Calculated properties

HSE06 gives a Si dangling bond (backed by three Si, a centre of the Pb family) near the interface of Si(001)/SiO₂ interface, model 3 (0.9 Å into the Si from interface 1, total charge 0, reaction: Si-F → bare Si + F in a nearby bond) (remark: one path at one site in one model; more than one step, with one saddle converged; a lower spin state wasn't relaxed; not checked against measurements) a forward reaction barrier of 3.10 eV and a reverse barrier of 1.32 eV.